{"compound": "bcc Nb(110)/trigonal TiTe2(0001) interface", "method": "r2SCAN+rVV10", "work of separation [J/m²]": 1.87, "shortest distance across [Å]": 2.77, "contact potential [eV]": -0.355}
{"compound": "bcc Ta(110)/hexagonal Mg(0001) interface", "method": "r2SCAN+rVV10", "work of separation [J/m²]": 2.75, "shortest distance across [Å]": 2.95, "contact potential [eV]": 1.02}
{"compound": "Pm-3m TmMg(111) on Pm-3m NiAl(111), fit 3", "method": "r2SCAN+rVV10", "work of separation [J/m²]": 3.31, "shortest distance across [Å]": 2.52, "contact potential [eV]": -1.49}
{"compound": "cementite-type Cr3C(010)/fcc Cu(111) interface", "method": "r2SCAN+rVV10", "work of separation [J/m²]": 4.50, "shortest distance across [Å]": 2.41, "contact potential [eV]": -0.246}